When P21/c HfO2 with 9.38% of the cations replaced by Al and 9.38% by P (relaxed lattice parameters and positions (zero stress), one Hf26Al3P3O64 SQS, no configurational averaging) is calculated with r2SCAN+rVV10, the mean Z* of Al is 3.31 e, the mean Z* of Hf is 5.06 e, the mean Z* of P is 4.07 e and the mean Z* of O is -2.40 e.